DFT results

We ran HSE06 at r²SCAN's lattice on a Mg–Si defect pair (MgHf–SiHf) in ordered Hf0.5Zr0.5O2 (space group Pc, no. 7) (polar orthorhombic polymorph, Hf/Zr ordered in alternate (001) layers, net charge -2, local symmetry C1) and found that its mean Si–O distance (defect Si to 3 O neighbours) is 1.630 Å.

When F on O's site next to Si on Y's site in cubic Y2O3 (space group Ia-3) (charge 0, C1 symmetry) is calculated with r2SCAN, the mean Si–O distance (defect Si to 3 O neighbours) is 1.702 Å, the mean F–Y distance (defect F to 2 Y neighbours) is 2.265 Å and the total magnetic moment (spin contribution) is 0 μB.

When a N–Si defect pair (NO–SiHf) in HfO2 (space group Pca21, no. 29) (C1-symmetric defect at the 4-fold O site, q = -1) is calculated with PBEsol at r²SCAN's lattice (remark: the structure may be metastable in r2SCAN), the mean Si–O distance (defect Si to 3 O neighbours) is 1.701 Å and the nitrogen–silicon bond distance in the defect center is 1.773 Å.